Calculated properties

formula	symmetry	theory	density of states within about 0.4 eV of the Fermi energy [states/eV per atom]	max. atomic spin moment m<sub>s</sub> [μ_B]
Nb2VS6	Cm	LDA	0.759	0.000